According to r2SCAN+rVV10, HfS2 on GaS (antiparallel heterobilayer, AbbA CbA stacking) (sites lettered from the bottom, anions in capitals, strained to a common lattice) (remark: not checked against measurements) has a valence band maximum with respect to the top-side vacuum level, at 0.20 of the Γ→K distance of -6.358 eV, a share of the VBM partial charge density in layer 1 from the bottom of 87 %, a share of the VBM partial charge density in layer 2 from the bottom of 13 %, a conduction band edge at M with respect to the vacuum level above the slab of -5.167 eV, a wavefunction weight on layer 1 from the bottom at the conduction band edge Ec of 1 % and a wavefunction weight on layer 2 from the bottom at the conduction band edge Ec of 99 %.
At the optB86b-vdW level, a 5-layer stack of MoS2 in AbA BcB CaC AcA CbC stacking (sites lettered from the bottom, anions in capitals) (remark: not checked against measurements) shows a valence-band maximum (VBM) vs. vacuum above the slab of -5.577 eV and a conduction band minimum relative to the top vacuum level of -4.612 eV.
At the r2SCAN+rVV10 level, a bilayer of PtSSe (S-Pt-Se from the bottom) on H-MoTe2 in AbA BcA stacking (sites lettered from the bottom, anions in capitals, strained to a common lattice) (remark: not checked against measurements) shows a vacuum-aligned VBM at K (upper-side vacuum) of -4.844 eV, a share of the VBM partial charge density in layer 1 from the bottom of 100 %, a share of the VBM partial charge density in layer 2 from the bottom of 0.00 %, a CBM energy at 0.77 of the distance from Γ to K, referenced to the top-surface vacuum level of -4.173 eV, a wavefunction weight on layer 1 from the bottom at the conduction band edge Ec of 9 % and a wavefunction weight on layer 2 from the bottom at the conduction band edge Ec of 91 %.
At the DFT (LDA) level, the polar AbA BcB configuration of parallel bilayer WS2 (at -4% biaxial strain, sites lettered from the bottom, anions in capitals) (remark: not checked against measurements) shows a valence-band maximum (VBM) vs. vacuum above the slab of -5.802 eV and a conduction band minimum relative to the top vacuum level of -4.330 eV.
According to r2SCAN+rVV10, a film of 4 MoSe2 monolayers stacked AbA, BcB, CaC, AcA from bottom to top (sites lettered from the bottom, anions in capitals) (remark: not checked against measurements) has a Γ-point valence band edge referenced to the upper vacuum level of -5.271 eV, a share of the VBM partial charge density in layer 1 from the bottom of 5 %, a share of the VBM partial charge density in layer 2 from the bottom of 32 %, a share of the VBM partial charge density in layer 3 from the bottom of 49 %, a share of the VBM partial charge density in layer 4 from the bottom of 14 % and a CBM energy at 0.56 of the distance from Γ to K, referenced to the top-surface vacuum level of -4.150 eV.
According to DFT (r2SCAN), a single layer of SnS-type SnSe (at -1% biaxial strain, relaxed from a polar start) (remark: not checked against measurements) has a valence-band maximum (VBM) vs. vacuum above the slab of -4.623 eV and a conduction band minimum relative to the top vacuum level of -3.275 eV.
At the DFT (LDA) level, a 5-layer stack of BN in Ab Ba Cb Bc Cb stacking (sites lettered from the bottom, anions in capitals) (remark: not checked against measurements) shows a valence-band maximum (VBM) vs. vacuum above the slab of -6.126 eV and a conduction band minimum relative to the top vacuum level of -2.109 eV.
At the rev-vdW-DF2 with spin-orbit coupling level, trilayer MoSe2–WSe2–MoSe2 stacked AbA–BcB–CaC from the bottom up (sites lettered from the bottom, anions in capitals, strained to a common lattice) (remark: not checked against measurements) shows a vacuum-aligned VBM at K (upper-side vacuum) of -5.190 eV, a share of the VBM partial charge density in layer 1 from the bottom of 1 %, a share of the VBM partial charge density in layer 2 from the bottom of 99 %, a share of the VBM partial charge density in layer 3 from the bottom of 0.00 %, a CBM energy at 0.56 of the distance from Γ to K, referenced to the top-surface vacuum level of -4.253 eV and a wavefunction weight on layer 1 from the bottom at the conduction band edge Ec of 48 %.
At the optB86b-vdW level, a parallel bilayer of CdI2-type PbCl2 on InSe in AbbA BcA stacking (sites lettered from the bottom, anions in capitals, strained to a common lattice) (remark: not checked against measurements) shows a valence-band maximum (VBM) vs. vacuum above the slab of -5.954 eV and a conduction band minimum relative to the top vacuum level of -4.637 eV.
At the r2SCAN+rVV10 level, a bilayer of α-In2Se3 (fourfold side down) in AbBcA CbBaC stacking (sites lettered from the bottom, anions in capitals) (remark: not checked against measurements; rough, as the gap is nearly or fully closed; a layer's own planes slip at some shifts, so it may keep its form only by symmetry) shows an E_VBM − E_vac(top) at 0.30 of the way from Γ to M of -6.704 eV, a share of the VBM partial charge density in layer 1 from the bottom of 0.00 %, a share of the VBM partial charge density in layer 2 from the bottom of 100 %, a Γ-valley conduction band edge Ec relative to the vacuum level on the upper side of -6.637 eV, a wavefunction weight on layer 1 from the bottom at the conduction band edge Ec of 92 % and a wavefunction weight on layer 2 from the bottom at the conduction band edge Ec of 8 %.
According to rev-vdW-DF2 with spin-orbit coupling, a parallel bilayer of GaSe-type AlTe on InSe in AbbA CaaC stacking (sites lettered from the bottom, anions in capitals, strained to a common lattice) (remark: not checked against measurements) has a valence band maximum with respect to the top-side vacuum level, at 0.15 of the Γ→K distance of -5.318 eV, a share of the VBM partial charge density in layer 1 from the bottom of 30 %, a share of the VBM partial charge density in layer 2 from the bottom of 70 %, a Γ-valley conduction band edge Ec relative to the vacuum level on the upper side of -4.398 eV, a wavefunction weight on layer 1 from the bottom at the conduction band edge Ec of 83 % and a wavefunction weight on layer 2 from the bottom at the conduction band edge Ec of 17 %.
According to rev-vdW-DF2 with spin-orbit coupling, an antiparallel bilayer of PtS2 in AbC AcB stacking (at -4% biaxial strain, sites lettered from the bottom, anions in capitals) (remark: not checked against measurements) has a valence band maximum with respect to the top-side vacuum level, at 0.29 of the Γ→K distance of -5.953 eV, a share of the VBM partial charge density in layer 1 from the bottom of 58 %, a share of the VBM partial charge density in layer 2 from the bottom of 42 %, a CBM energy at 0.71 of the distance from Γ to K, referenced to the top-surface vacuum level of -4.908 eV, a wavefunction weight on layer 1 from the bottom at the conduction band edge Ec of 30 % and a wavefunction weight on layer 2 from the bottom at the conduction band edge Ec of 70 %.
At the optB86b-vdW level, monolayer MoS2 on a polar monolayer of CuBiP2S6 (2×2 on 1×1 cells, the polar layer strained to fit, the polar layer's dipole away from MoS2, which lies on its side without the Cu) (remark: not checked against measurements) shows a valence-band maximum (VBM) vs. vacuum above the slab of -6.063 eV and a conduction band minimum relative to the top vacuum level of -4.446 eV.
At the DFT (LDA) level, a bilayer of α-In2Se3-type In2S3 (fourfold side up) on α-In2Se3-type In2S3 (fourfold side down) in AbBcA CaBbC stacking (sites lettered from the bottom, anions in capitals) (remark: not checked against measurements) shows a valence-band maximum (VBM) vs. vacuum above the slab of -5.526 eV and a conduction band minimum relative to the top vacuum level of -4.615 eV.
According to optB86b-vdW, a van der Waals stack of two oppositely oriented HfS2 monolayers in the AbC AcB arrangement (under a vertical pressure of 1 GPa, sites lettered from the bottom, anions in capitals) (remark: not checked against measurements) has a valence-band maximum (VBM) vs. vacuum above the slab of -6.420 eV and a conduction band minimum relative to the top vacuum level of -5.305 eV.
According to DFT (LDA), an AbbA BcA-stacked parallel CdBr2-on-InSe heterobilayer (sites lettered from the bottom, anions in capitals, strained to a common lattice) (remark: not checked against measurements) has a valence-band maximum (VBM) vs. vacuum above the slab of -6.077 eV and a conduction band minimum relative to the top vacuum level of -4.478 eV.
At the HSE06 on r2SCAN+rVV10 geometries level, a 5-layer stack of H-MoTe2 in AbA BcB AbA BcB AbA stacking (sites lettered from the bottom, anions in capitals) (remark: not checked against measurements) shows a Γ-point valence band edge referenced to the upper vacuum level of -5.111 eV, a share of the VBM partial charge density in layer 1 from the bottom of 5 %, a share of the VBM partial charge density in layer 2 from the bottom of 27 %, a share of the VBM partial charge density in layer 3 from the bottom of 36 %, a share of the VBM partial charge density in layer 4 from the bottom of 27 % and a share of the VBM partial charge density in layer 5 from the bottom of 5 %.
At the rev-vdW-DF2 level, an antiparallel WS2-on-MoS2 heterobilayer with AbA BaB stacking (sites lettered from the bottom, anions in capitals, strained to a common lattice) (remark: not checked against measurements) shows a valence-band maximum (VBM) vs. vacuum above the slab of -5.628 eV and a conduction band minimum relative to the top vacuum level of -4.390 eV.
According to HSE06 on r2SCAN+rVV10 geometries, an α-In2Se3-type monolayer of Ga2S3 (at +1% biaxial strain, relaxed from a polar start, fourfold metal below and sixfold above) (remark: not checked against measurements) has an E_VBM − E_vac(top) at 0.32 of the way from Γ to M of -7.567 eV and a Γ-valley conduction band edge Ec relative to the vacuum level on the upper side of -4.888 eV.
At the DFT (LDA) level, a bilayer of MoSSe (Se-Mo-S from the bottom) on MoSe2 in AbA CbC stacking (sites lettered from the bottom, anions in capitals, strained to a common lattice) (remark: not checked against measurements) shows a valence-band maximum (VBM) vs. vacuum above the slab of -6.095 eV and a conduction band minimum relative to the top vacuum level of -4.828 eV.
According to optB86b-vdW, 4L WSe2 (AbA/CaC/AbA/BaB) (sites lettered from the bottom, anions in capitals) (remark: not checked against measurements) has a valence-band maximum (VBM) vs. vacuum above the slab of -5.087 eV and a conduction band minimum relative to the top vacuum level of -3.970 eV.
According to r2SCAN+rVV10, a van der Waals stack of two oppositely oriented SnS2 monolayers in the AbC AcB arrangement (under a vertical pressure of 4 GPa, sites lettered from the bottom, anions in capitals) (remark: not checked against measurements) has a valence band maximum with respect to the top-side vacuum level, at 0.41 of the Γ→K distance of -6.908 eV, a share of the VBM partial charge density in layer 1 from the bottom of 50 %, a share of the VBM partial charge density in layer 2 from the bottom of 50 %, a conduction band edge at M with respect to the vacuum level above the slab of -5.222 eV, a wavefunction weight on layer 1 from the bottom at the conduction band edge Ec of 29 % and a wavefunction weight on layer 2 from the bottom at the conduction band edge Ec of 71 %.
At the HSE06 on r2SCAN+rVV10 geometries level, the AbA BaB stacking configuration of the H-WSTe-on-MoSe2 bilayer (S-W-Te, S facing MoSe2) (sites lettered from the bottom, anions in capitals, strained to a common lattice) (remark: not checked against measurements) shows a Γ-point valence band edge referenced to the upper vacuum level of -4.021 eV, a share of the VBM partial charge density in layer 1 from the bottom of 54 %, a share of the VBM partial charge density in layer 2 from the bottom of 46 %, a CBM energy at 0.56 of the distance from Γ to K, referenced to the top-surface vacuum level of -2.862 eV, a wavefunction weight on layer 1 from the bottom at the conduction band edge Ec of 4 % and a wavefunction weight on layer 2 from the bottom at the conduction band edge Ec of 96 %.
At the rev-vdW-DF2 level, a 5-layer stack of GaS in AbbA BccB AbbA BccB AbbA stacking (sites lettered from the bottom, anions in capitals) (remark: not checked against measurements) shows a valence-band maximum (VBM) vs. vacuum above the slab of -5.864 eV and a conduction band minimum relative to the top vacuum level of -4.182 eV.
According to rev-vdW-DF2, a vertical stack of monolayer GaS (top) and polar monolayer α-In2Se3 (bottom) (2×2 on √3×√3 cells, rotated by 30°, the polar layer strained to fit, the polar layer's dipole towards GaS, which lies on its fourfold side) (remark: not checked against measurements) has a valence-band maximum (VBM) vs. vacuum above the slab of -5.435 eV and a conduction band minimum relative to the top vacuum level of -4.754 eV.
According to HSE06 on r2SCAN+rVV10 geometries, an antiparallel bilayer of GaSe in AbbA BaaB stacking (sites lettered from the bottom, anions in capitals) (remark: not checked against measurements) has a valence band maximum with respect to the top-side vacuum level, at 0.14 of the Γ→K distance of -5.993 eV, a share of the VBM partial charge density in layer 1 from the bottom of 50 %, a share of the VBM partial charge density in layer 2 from the bottom of 50 %, a Γ-valley conduction band edge Ec relative to the vacuum level on the upper side of -3.513 eV, a wavefunction weight on layer 1 from the bottom at the conduction band edge Ec of 50 % and a wavefunction weight on layer 2 from the bottom at the conduction band edge Ec of 50 %.
At the r2SCAN+rVV10 level, a stack of two MoSSe monolayers with opposing dipoles (Se-Mo-S/S-Mo-Se) in the AbA BcB arrangement (sites lettered from the bottom, anions in capitals) (remark: not checked against measurements) shows a Γ-point valence band edge referenced to the upper vacuum level of -4.907 eV, a share of the VBM partial charge density in layer 1 from the bottom of 47 %, a share of the VBM partial charge density in layer 2 from the bottom of 53 %, an energy of the conduction band bottom at K with the top-side vacuum level set to zero of -3.897 eV, a wavefunction weight on layer 1 from the bottom at the conduction band edge Ec of 100 % and a wavefunction weight on layer 2 from the bottom at the conduction band edge Ec of 0.00 %.
According to DFT (LDA), a stack of α-In2Se3-type Ga2Se3 (fourfold side up), α-In2Se3-type Ga2Se3 (fourfold side down) and α-In2Se3-type Ga2Se3 (fourfold side down) (bottom to top) in AcBbA BcCaB CaAbC stacking (sites lettered from the bottom, anions in capitals) (remark: not checked against measurements; rough, as the gap is nearly or fully closed) has a valence-band maximum (VBM) vs. vacuum above the slab of -6.170 eV and a conduction band minimum relative to the top vacuum level of -6.185 eV.
According to DFT (LDA), a parallel bilayer of CdI2-type CaCl2 on InSe in AbbA BcA stacking (sites lettered from the bottom, anions in capitals, strained to a common lattice) (remark: not checked against measurements) has a valence-band maximum (VBM) vs. vacuum above the slab of -6.010 eV and a conduction band minimum relative to the top vacuum level of -4.347 eV.
At the r2SCAN+rVV10 level, a 3-layer stack of InSe in AbbA CaaC AbbA stacking (sites lettered from the bottom, anions in capitals) (remark: not checked against measurements) shows a valence band maximum with respect to the top-side vacuum level, at 0.11 of the Γ→K distance of -5.794 eV, a share of the VBM partial charge density in layer 1 from the bottom of 26 %, a share of the VBM partial charge density in layer 2 from the bottom of 48 %, a share of the VBM partial charge density in layer 3 from the bottom of 26 %, a Γ-valley conduction band edge Ec relative to the vacuum level on the upper side of -4.497 eV and a wavefunction weight on layer 1 from the bottom at the conduction band edge Ec of 31 %.
At the rev-vdW-DF2 with spin-orbit coupling level, a van der Waals stack of two oppositely oriented HfSe2 monolayers in the AbC AcB arrangement (sites lettered from the bottom, anions in capitals) (remark: not checked against measurements) shows a Γ-point valence band edge referenced to the upper vacuum level of -5.389 eV, a share of the VBM partial charge density in layer 1 from the bottom of 79 %, a share of the VBM partial charge density in layer 2 from the bottom of 21 %, a conduction band edge at M with respect to the vacuum level above the slab of -5.168 eV, a wavefunction weight on layer 1 from the bottom at the conduction band edge Ec of 3 % and a wavefunction weight on layer 2 from the bottom at the conduction band edge Ec of 97 %.
According to HSE06 on r2SCAN+rVV10 geometries, the MoSe2/H-MoSTe heterobilayer (AbA CbC stacking, Janus layer S–Mo–Te, all listed bottom to top) (sites lettered from the bottom, anions in capitals, strained to a common lattice) (remark: not checked against measurements) has a Γ-point valence band edge referenced to the upper vacuum level of -4.018 eV, a share of the VBM partial charge density in layer 1 from the bottom of 58 %, a share of the VBM partial charge density in layer 2 from the bottom of 42 %, a CBM energy at 0.56 of the distance from Γ to K, referenced to the top-surface vacuum level of -3.134 eV, a wavefunction weight on layer 1 from the bottom at the conduction band edge Ec of 2 % and a wavefunction weight on layer 2 from the bottom at the conduction band edge Ec of 98 %.